DFT results

Ti6PdSe2 in P-62m, #189, same cell size and shape as Zr6PdSe2 by HSE06 → mean density of states in a window of roughly ±0.2 eV centred on EF 0.439 states/eV per atom
BaNiPb2 in Cmcm, #63, uniaxial strain ε = -0.5% along [100] by HSE06 → mean density of states in a window of roughly ±0.2 eV centred on EF 0.509 states/eV per atom, E_strained − E_unstrained 0.094 meV atom⁻¹, longitudinal stress in uniaxial tension (+) or compression (−) -0.281 GPa
Sr2PtCu in P63/mmc, +1.5% biaxial strain in the (0001) plane by r2SCAN+SOC → mean density of states in a window of roughly ±0.2 eV centred on EF 0.665 states/eV per atom, E_strained − E_unstrained 4.575 meV atom⁻¹, average in-plane stress (tensile positive) 1.485 GPa
MnCo in Pm-3m, #221, uniaxial strain ε = +1.5% along [001] by r²SCAN → mean density of states in a window of roughly ±0.2 eV centred on EF 0.752 states/eV per atom, average band velocity magnitude at EF 3.554 10⁵ m/s, spin polarization around the Fermi energy 86.32 %, highest spin moment of any atom 2.994 Bohr magnetons, E_strained − E_unstrained 3.122 meV atom⁻¹, longitudinal stress in uniaxial tension (+) or compression (−) 3.299 GPa
SmAgAuGa2 in P4/nmm by r²SCAN → mean density of states in a window of roughly ±0.2 eV centred on EF 1.082 states/eV per atom, spin polarization around the Fermi energy 61.06 %, highest spin moment of any atom 5.375 Bohr magnetons
MgPbBi2 in P4/mmm, #123 by optB88-vdW → mean density of states in a window of roughly ±0.2 eV centred on EF 0.519 states/eV per atom, average band velocity magnitude at EF 8.475 10⁵ m/s
VNi2Te6 in C2/m by vdW-DF2 → mean density of states in a window of roughly ±0.2 eV centred on EF 0.529 states/eV per atom, spin polarization around the Fermi energy 29.19 %, highest spin moment of any atom 1.977 Bohr magnetons
HfZrN2 in R-3m by revTPSS → mean density of states in a window of roughly ±0.2 eV centred on EF 0.313 states/eV per atom, average band velocity magnitude at EF 8.334 10⁵ m/s